Simulation summary

Within r²SCAN, Tl2Cu2ZrSe4 (C2/m) is found to have an energy above hull of 3 meV/atom, a cohesive energy of 3.88 eV/atom, a density of 7.36 g/cm³ and a formation energy with spin-orbit coupling of -0.760 eV/atom.